| crystal | symmetry | case | theory | remark | result |
|---|---|---|---|---|---|
| rhombohedral LaAlO3 | R-3c | Sr on La's site, in its lowest form at each charge | DD-r²SCAN | rough, as the host's stress is far from linear; not checked against measurements | ΔV_rel (q = +1, EF = EV) 1.7 Å^3; relaxation volume in charge state +1 with the Fermi level at the conduction band minimum 0.3 Å^3 |
| bare W(110) slab | - | surface W atom (bonded to H and 10 W, and to Si of the adsorbate; level with the adsorbate-free surface's top heavy atom; one of 2 alike) beside intact adsorbed SiH2Cl2, adsorbed at a surface density of 0.88 × 10¹⁴ per cm² | r²SCAN on r²SCAN+rVV10 geometries | at best metastable, as a reacted form is lower | ground-state Bader charge of W 0.15 e; Bader charge on core-ionised W, counting the hole's positive charge -0.49 e |